| formula | symmetry | theory | result | measured |
|---|---|---|---|---|
| La2TiIr3Ge4 | P-4m2 | r2SCAN | density of states at the Fermi level with spin-orbit coupling 0.66 per eV per atom | - |
| Zr6Zn23Si | Fm-3m | r2SCAN | Im ε_inter at ħω = 0.5 eV 70; Im ε_inter at ħω = 0.75 eV 54; Im ε_inter at ħω = 1 eV 47; Im ε_inter at ħω = 1.25 eV 31; Im ε_inter at ħω = 1.5 eV 28; Im ε_inter at ħω = 2 eV 24 | - |
| Nb4Cr2C3P3 | C2/c | r2SCAN | ρλ figure of merit along the worst transport axis 27.0 ×10⁻¹⁶ Ω m²; transport spin polarization P_t -48 % | - |
| Sc2Rh3Ir3 | Pmmm | r2SCAN | Bader partial charge averaged over Sc sites 1.63 e; Bader partial charge averaged over Rh sites -0.41 e; Bader partial charge averaged over Ir sites -0.68 e | - |
| Na2Tl3AgCl6 | C2/m | r2SCAN+rVV10 | formation enthalpy -1.40 eV/atom | - |
| PdPt6Zn | P4/mmm | r2SCAN | volume per atom 15.0 Å³ per atom | - |
| CaPdSn2 | Cmcm | r2SCAN | electronic density of states at the Fermi level N(E_F) 0.31 per eV per atom | - |
| cubic La2O3 | - | HSE06 | computed electronic band gap 4.92 eV | La2O3 (C-form, Ia-3): optical gap 5.6 eV (film, onset of strong absorption, UV absorption edge) |